{"formula": "Ba₂ScNpO₆", "sg": "Fm3̄m", "xc": "r2SCAN+U", "Np-projected spin moment magnitude from a calculation with spin-orbit coupling [μ_B]": 1.69}
{"formula": "K₂TlUSe₄", "sg": "P2/m", "xc": "r2SCAN+rVV10", "U-projected spin moment magnitude from a calculation with spin-orbit coupling [μ_B]": 1.25}
{"formula": "MnTa₂(P₂O₇)₃", "sg": "P2₁/c", "xc": "r2SCAN+U", "Mn-projected spin moment magnitude from a calculation with spin-orbit coupling [μ_B]": 4.25, "total spin moment M_spin with spin–orbit coupling (SOC) [μB per formula unit]": 5.00}
{"formula": "Ba2AcRhO6", "sg": "C2/m", "xc": "r²SCAN", "Rh-projected spin moment magnitude from a calculation with spin-orbit coupling [μ_B]": 0.96, "O-projected spin moment magnitude from a calculation with spin-orbit coupling [μ_B]": 0.11, "total spin moment M_spin with spin–orbit coupling (SOC) [μB per formula unit]": 1.98}
{"formula": "alpha-rhenium dioxide", "xc": "r²SCAN", "Re-projected spin moment magnitude from a calculation with spin-orbit coupling [μ_B]": 0.65}
{"formula": "Cs₄Y₃NpTe₈", "sg": "R3̄m", "xc": "r2SCAN+rVV10", "Np-projected spin moment magnitude from a calculation with spin-orbit coupling [μ_B]": 3.69, "total spin moment M_spin with spin–orbit coupling (SOC) [μB per formula unit]": 3.88}
{"formula": "Ca6Co2Sn7", "sg": "C2/m", "xc": "r²SCAN", "Co-projected spin moment magnitude from a calculation with spin-orbit coupling [μ_B]": 1.64}
{"formula": "Rb₂NaHgF₆", "sg": "I4/mmm", "xc": "r²SCAN", "Hg-projected spin moment magnitude from a calculation with spin-orbit coupling [μ_B]": 0.35, "total spin moment M_spin with spin–orbit coupling (SOC) [μB per formula unit]": 0.99}
{"formula": "GdSnO", "sg": "P4/nmm", "xc": "r²SCAN", "Gd-projected spin moment magnitude from a calculation with spin-orbit coupling [μ_B]": 6.82}
{"formula": "AmP2O7", "sg": "Pca21", "xc": "r²SCAN", "Am-projected spin moment magnitude from a calculation with spin-orbit coupling [μ_B]": 4.40, "total spin moment M_spin with spin–orbit coupling (SOC) [μB per formula unit]": 4.83}
{"formula": "MnSbTe₄", "sg": "C2/m", "xc": "r2SCAN+rVV10", "Mn-projected spin moment magnitude from a calculation with spin-orbit coupling [μ_B]": 3.74, "Te-projected spin moment magnitude from a calculation with spin-orbit coupling [μ_B]": 0.13, "total spin moment M_spin with spin–orbit coupling (SOC) [μB per formula unit]": 3.04}
{"formula": "YbC2", "sg": "I4/mmm", "xc": "r²SCAN", "Yb-projected spin moment magnitude from a calculation with spin-orbit coupling [μ_B]": 0.17, "total spin moment M_spin with spin–orbit coupling (SOC) [μB per formula unit]": 0.16}